Simulation summary

With LAK on r2SCAN geometries, we obtain for a Zn atom (bonded to 4 O; 3.71 Å from the defect) at an O vacancy with one H 4.0 Å away (charge -1; as H on metal; the missing O was bonded to 2 In and 2 Zn; the metals nearest to the vacant site are In at 1.3 Å, In at 1.7 Å, In at 2.8 Å, Zn at 3.8 Å and Ga at 3.8 Å) in amorphous indium gallium zinc oxide with an atomic ratio of In:Ga:Zn = 3:1:2 (remark: such values missed their lab check; a learned potential made the glass; metals trap two of the electrons, and in HSE06 such forms are almost never as stable as charge +1) a C_Q(⁶⁷Zn) of -29.7 MHz.

With rev-vdW-DF2, we obtain for cyclo[C(CH2CH3)(SiI2)CHCHCHCH] adsorbed on Co/Si-terminated CoSi2(110) (remark: some starts fell apart, so it may be short-lived) a net Bader charge of the adsorbate of -1.16 e, a work-function difference between the surface with and without the adsorbate, one adsorbate per 1.62 nm² of -0.46 eV and a highest unscaled harmonic adsorbate frequency ω_max of 3078 cm-1.

Calculations on *Mo(NH3)Br → *MoBr + *NH3 on β-Mo2N(001) (Mo/N-terminated) with r2SCAN+rVV10//rev-vdW-DF2 (remark: the same calculation in rev-vdW-DF2 missed its lab check) yield a barrier height from the adsorbed reactant to the transition state of 0.64 eV.

With HSE06, we obtain for C incorporated on the Al sublattice complexed with Ga incorporated on the Al sublattice (CAl–GaAl) in alpha-Al2O3 (R-3c, #167) (charge +3, spin 1, about C1 symmetry, nucleus: Ga with 5 O at 1.84 to 2.11 Å, part of the defect, 3.36 Å from the atom with the most spin) a C_Q(⁶⁹Ga) of 28.0 MHz, an asymmetry parameter η of 0.50 and a local spin population from Voronoi analysis of 0.000 electrons.

Calculations on Ni incorporated on the Ti sublattice (NiTi) in anatase TiO2 (I41/amd, #141) (net spin moment: 1 μB for charge -1, 2 μB for charge -2) with HSE06 + one-dimensional multiphonon theory (remark: a lower electronic state was found; other routes probably dominate; depends on where the coupling is taken; such values missed their lab check badly, and real capture can be far faster) yield an electron-capture cross section of the -1 charge state at room temperature, direct multiphonon process of 3e-19 cm², an electron-capture cross section of the -1 charge state at 150 K, direct multiphonon process of 1.7e-19 cm², an electron-capture cross section of the -1 charge state at 450 K, direct multiphonon process of 5.2e-19 cm², a direct multiphonon electron capture coefficient at room temperature for the defect in charge state -1 of 3.8e-12 cm³/s and an apparent activation energy for thermally activated electron capture, from σ_n(T) near 300 K, capture at charge -1 of 0.03 eV.

Calculations on gaseous SnMe2Cl2 (name: dichlorodimethyltin) with binary-encounter-Bethe (BEB) theory on G0W0 levels//ωB97X-D3(BJ) (remark: not checked against measurements) yield an electron energy at which the ionization cross section peaks of 66 eV.

With r2SCAN+rVV10, we obtain for a t-Hf0.5Zr0.5O2 (001) slab in vacuum (P42/nmc, 6 cation layers) (Miller indices referred to a 3.6 × 3.6 × 5.2 Å cell, alternating Hf and Zr planes, 4 H2O adsorbed per 26 Å² cell on each surface) (remark: not checked against measurements; it may have no barrier to the lower form; some molecules are loosely bound and turn easily; sensitive to the arrangement of H; only metastable) an avg. bond length (cation layer no. 1 from the higher-vacuum-level surface) of 2.153 Å, an avg. bond length (cation layer no. 2 from the higher-vacuum-level surface) of 2.150 Å, an avg. bond length (cation layer no. 3 from the higher-vacuum-level surface) of 2.150 Å, an avg. bond length (cation layer no. 4 from the higher-vacuum-level surface) of 2.150 Å, an avg. bond length (cation layer no. 5 from the higher-vacuum-level surface) of 2.150 Å and an avg. bond length (cation layer no. 6 from the higher-vacuum-level surface) of 2.155 Å.

Calculations on the aqueous cleavage of the Si-N bond of Si(OPO(OH)2)(OH)2-NHSiH3 (a cluster model of nitride in phosphoric acid) by OH⁻ with N(CH3)4⁺ (3 more waters included explicitly, 1 mol dm⁻³ etchant with its components already associated, proceeds associatively) with ωB97M-V/SMD//B3LYP-D4 (remark: this method missed its lab check; the change with temperature is unreliable; ωB97M-V's Si-N barriers are far below those from measured etch rates) yield an effective activation Gibbs energy at 80 °C (maximum rise above the lowest preceding minimum, reactants included) of 61.6 kJ/mol and a log10(k_Eyring/s⁻¹) per bond at 80 °C with 1 mol/L pre-associated etchant of 3.8.

Calculations on the reaction Ge-O + CH3OH → Ge-OCH3 + H-O of one molecule with one Ge-O bond in amorphous GeO2 (at one 1.75 Å bond picked for a low transition state, with the attacked Ge bonded to 4 O, and the leaving O to 2 Ge at an angle of 113° to the bond) with rev-vdW-DF2 on r2SCAN+rVV10 geometries (remark: the same calculation in r2SCAN+rVV10 missed its lab check on reaction energies; a learned potential made the glass; the attacked bond doesn't fully break) yield an energy of the product minus that of the free molecule plus the empty glass of -0.66 eV.

With HSE06-D3(BJ)//r2SCAN+rVV10, we obtain for the reaction PH2* → PH* + H* (decomposition of an adsorbed fragment; the group's H moves to a surface Si atom that is two bonds from its site) at the two atoms of one dimer (Si-PH2 and Si-H) on otherwise clean Si(001)-2×1 with one C atom in the nearest top site of the same kind that isn't bonded to the site (in-plane supercell area 2.36 nm²) (remark: not checked against measurements; a bare dimer is flat rather than buckled in some state) a Δ_rE of 0.30 eV and a reaction energy for forming the product at the most favorable site found of -0.41 eV.

With DD-RSH-CAM, we obtain for Au incorporated on the Ti sublattice (AuTi) in tetragonal perovskite BaTiO3 (remark: the perfect host is probably unstable at 0 K) a nearest-neighbour Au–O distance, charge state -3 of 2.26 Å and an off-center distance of the Au dopant, charge state -3 of 0.07 Å.

Calculations on the reaction 1/2 S2(g) → S(surface) on Rh(111) surface carrying 16.1 adsorbed sulfur atoms per nm², with no termination before adsorption (0.75 nm² slab cell) with RPBE//r2SCAN+rVV10 (remark: r2SCAN+rVV10 missed its lab check; a rebuilt layer, which a real surface needn't reach; r2SCAN+rVV10's magnetism here may be an artefact) yield an average ΔE of reaction over the coverage range from zero to the present coverage of -1.44 eV and a mean differential reaction energy over the coverage step from 12.1 per nm² to this coverage of -1.17 eV.

Calculations on B at the Σ19 (116)[1-10] symmetric tilt grain boundary in bcc W (interstitial, 1.62 solute atoms per nm²) with r2SCAN yield a minimum B-W distance of 2.29 Å, a Bader charge of the B solute of -1.15 e and an expansion normal to the boundary relative to the clean boundary of 0.03 Å.

Calculations on an otherwise bare amorphous InGaZnO4 slab carrying 6.0 adsorbed HBr per nm² (1.16 nm² slab cell) with r2SCAN+rVV10 (remark: a rebuilt layer, which a real surface needn't reach; one patch of a glass that a learned potential made) yield a ΔV_vac relative to the unmodified surface, referenced to the bulk-like potential in the slab interior of 0.22 eV.

With PBEsol, we obtain for a single Pb adatom on monolayer 1T-SnS2 (remark: the same calculation in r2SCAN+rVV10 missed its lab check on metal adatoms) an adsorption energy relative to the free atom (negative = bound) of -2.810 eV.

Calculations on O incorporated on the N sublattice complexed with S incorporated on the N sublattice (ON–SN) in cubic BN (charge 0, atom: B with 2 N at 1.51 Å, 1 B at 1.68 Å and 1 S at 1.92 Å, 1.9 Å from the defect) with HSE06 ΔSCF on r2SCAN geometries (remark: such values missed their lab check, which had only other elements) yield a B 1s core-level shift relative to the perfect crystal of -1.82 eV.

With r2SCAN, we obtain for an extra Ir atom in OSG (SiCOH) in which one quarter of the bridges are CH2 (average of the lowest-energy sites of the cells) (remark: not checked against measurements; the glass is a bond-switching model) a trap level E_t − E_v (+1/0) of 2.11 eV and a trap level E_t − E_v (0/−1) of 3.22 eV.

Calculations on [B(H3SiO4)2(OH)] in water (trigonal planar, singlet, ligand bound by 2 O, protonated at O ×6; ligand, in any protonation state: silicate) with B3LYP-D4/C-PCM with no outer waters yield a length of the O–H bond to the most positive H atom of 0.970 Å, a zero-point energy of 305.7 kJ/mol and a co-ordination number of the boron centre of 3.

With r2SCAN, we obtain for an O atom (bonded to 1 In and 2 Ga at 1.82 to 2.16 Å) in amorphous ternary oxide containing indium and gallium in a mole ratio of 2 to 1 (sample 5, generated by quenching, no defect introduced) (remark: such values missed their lab check; a learned potential made the glass) a C_Q (e²qQ/h) of ¹⁷O of 5.57 MHz and an electric field gradient asymmetry parameter of 0.78.

Calculations on the transition state of the gas-phase ligand exchange AlHCl2 + SiH4 → AlH2Cl + SiH3Cl (singlet path) with ωB97X-D3(BJ) yield a bond-breaking Al···Cl distance of 2.24 Å, a Mayer bond order for the Al-Cl bond being cleaved of 0.71, a bond-breaking Si···H distance of 1.73 Å, a Mayer bond order for the Si-H bond being cleaved of 0.45, an interatomic distance R(Al-H) of the incipient bond of 1.66 Å and an Al–H Mayer bond order (forming bond) of 0.48.

With HSE06 on r2SCAN geometries, we obtain for a Zn atom (bonded to 4 O; to 5 O without the defect; 2.05 Å from the defect) at an O vacancy (charge +2; the missing O was bonded to 4 Zn; nearest metals Zn at 1.9 Å, Zn at 2.1 Å, Zn at 2.4 Å, Zn at 2.9 Å and Zn at 2.9 Å) in amorphous ternary oxide containing indium and zinc in a mole ratio of 1 to 3 (remark: such values missed their lab check; a learned potential made the glass) a C_Q(⁶⁷Zn) of -20.9 MHz.

Calculations on the elementary step MoO2Br2* → MoOBr2* + O* on the Si termination of Mo3Si(110) at 7.4 nm⁻² Cl precoverage (slab cell with a surface area of 1.35 nm²) with harmonic transition-state theory on RPBE//rev-vdW-DF2 (remark: the layer rearranges into a higher form than its reference, and a lower one may exist; the saddle has no imaginary mode on a rigid slab; may be too fast, as any rise to the separated fragments isn't counted) yield a lg(k_fwd/s⁻¹) at 200 °C of -9.9, a lg(k_fwd/s⁻¹) at 300 °C of -6.1 and a lg(k_fwd/s⁻¹) at 400 °C of -3.5.

With r2SCAN ΔSCF, we obtain for a Ga atom (with a share of the trapped electrons; neighbours O at 1.87, 1.89 and 2.01 Å; nearest metal Zn at 2.66 Å; 1.46 Å from the defect) at an O vacancy with one H 2.3 Å away (charge -1; as H on metal; the missing O was bonded to 1 Ga and 3 Zn; the metals nearest to the vacant site are Ga at 1.5 Å, Zn at 1.7 Å, Zn at 1.7 Å, Zn at 2.6 Å and In at 3.4 Å) in amorphous indium gallium zinc oxide with an atomic ratio of In:Ga:Zn = 1:3:6 (remark: not checked against measurements; a learned potential made the glass; metals trap two of the electrons, and in HSE06 such forms are almost never as stable as charge +1; without the cell's charged background, about 0.2 eV higher per unit of positive charge) a Ga 2p BE shift vs. mean Ga BE of the defect-free film of -0.43 eV.

Calculations on the band of the bend of OH bonded to two Hf (the higher in wavenumber of 2 such; one mode per cell) at the reacting site after the step O-H* + MoF6 → O-MoF5* + HF on hydroxylated monoclinic HfO2(-111) with terminal and bridging OH densities of 2.3 and 2.3 nm⁻² respectively (1.3 nm² per periodic cell) with rev-vdW-DF2 (remark: such values missed their lab check in r2SCAN+rVV10; other bonds also changed, which the equation doesn't show; the product may have lower forms) yield a harmonic frequency ω of 1049 cm-1.

With r2SCAN with half a core hole, we obtain for an O atom (neighbours Zn at 1.94 Å (which has 4 O), Ga at 2.01 Å (5 O), Zn at 2.12 Å (4 O), In at 2.33 Å (6 O); 3.14 Å from the defect) at an O vacancy (charge +2; the missing O was bonded to 2 Ga and 2 Zn; nearest metals Ga at 1.9 Å, Zn at 2.4 Å, Ga at 2.4 Å, Zn at 2.5 Å and Zn at 3.6 Å) in amorphous In-Ga-Zn oxide (In:Ga:Zn = 2:1:3) (remark: such values missed their lab check; a learned potential made the glass; includes a lasting rearrangement of the glass) an O K-edge onset energy relative to that of the same atom in the defect-free cell of 0.00 eV and an O K-edge absorption centroid shift relative to the same atom without the defect of -0.36 eV.

With r2SCAN, we obtain for the (111) surface of BAs (F-43m) (19.3 Å slab, cut between atomic planes 2.07 Å apart, with B outermost on one side and As on the other, reconstructed in a cell of 3.38 × 5.86 Å, on the side cut with B outermost, for the B atom 1.35 Å below the outermost atom) (remark: may depend on the slab's thickness) a net Bader charge of 0.13 e and a nearest-neighbour B-B distance of 1.639 Å.

Calculations on the gas-phase dissociative ionization of the WOCl4–tetrahydrofuran complex to WOCl4⁺, free neutral THF and 2 electrons (thf: tetrahydrofuran) with ωB97M-V//ωB97X-D3(BJ) (remark: not checked against measurements) yield a 0 K thermochemical threshold energy of 11.32 eV.

With r2SCAN, we obtain for Mg incorporated on the Zr sublattice complexed with Ti incorporated on the Zr sublattice (MgZr–TiZr) in baddeleyite (ZrO2) (defect charge of -2) (remark: such values missed their lab check) an initial-state O 1s core-level binding-energy shift relative to the perfect crystal (single atom 2.9 Å from the defect center, highest value among 3 inequivalent sites at that distance) of -0.57 eV, an O 1s binding energy shift relative to defect-free bulk in the initial-state approximation (single atom 3.0 Å from the defect centre) of -0.55 eV, an O 1s binding energy shift relative to defect-free bulk in the initial-state approximation (single atom 3.2 Å from the defect centre) of -0.33 eV, an O 1s binding energy shift relative to defect-free bulk in the initial-state approximation (single atom 3.6 Å from the defect centre) of -0.35 eV, an O 1s binding energy shift relative to defect-free bulk in the initial-state approximation (single atom 3.9 Å from the defect centre) of -0.78 eV and an initial-state O 1s BE shift vs. pristine bulk (one atom at 4.1 Å from the defect center, lower-valued of 2 distinct environments there) of -0.78 eV.

With r2SCAN on r2SCAN+rVV10 geometries, we obtain for an unsupported 6-cation-layer (100) slab cleaved from ferroelectric o-ZrO2 (Pca21) (clean 1×2 slab, polar direction c, 1 V_O and 1 substitutional Mg on Zr sites per 51 Å² cell, dopants in cation layer 1 (surface)) (remark: not checked against measurements; the doped film is only metastable) a solution energy of Mg taking up rock-salt MgO and giving off monoclinic ZrO2 of 0.323 eV per Mg and a change in vacuum-level discontinuity on dopant incorporation (surface near the dopants minus remote surface) of -0.01 eV.

With detailed balance with unit sticking on optB88-vdW//rev-vdW-DF2, we obtain for CH3I on Si-terminated ZrSi2(021) (cell axes c < a < b) (remark: the same calculation in rev-vdW-DF2 missed its lab check on binding energies) a log10(k_d/s⁻¹) for desorption at 200 °C of 7.8, a log10(k_d/s⁻¹) for desorption at 300 °C of 9.1 and a log10(k_d/s⁻¹) for desorption at 400 °C of 9.9.

Calculations on the band of the bend of CH bonded to two C and Cu (the 7th highest in wavenumber of 8 such; 2 modes per cell) at the reacting site after the step RuCp2 → Ru(C5H5)* + C5H5* on clean Cu(111) (0.9 nm² per periodic cell) with r2SCAN+rVV10 (remark: not checked against measurements; the product may have lower forms) yield an IR intensity per cell from the dynamic dipole normal to the surface of 25 km/mol.

Calculations on the reaction C(CH3)3* → H* + CH2C(CH3)2(g) (β-hydride elimination; the group's β H atom goes to a surface P atom that is bonded to its site) at the two atoms of one dimer (In-C(CH3)3 and bare P) on otherwise clean mixed-dimer InP(001)-(2×4) surface (in-plane supercell area 2.77 nm²) with RPBE//r2SCAN+rVV10 (remark: not checked against measurements) yield a ΔE_rxn (separated products) of 0.10 eV, a ΔE_rxn (adsorbed products, before desorption) of 0.05 eV and a desorption energy E_des (gaseous product) of 0.06 eV.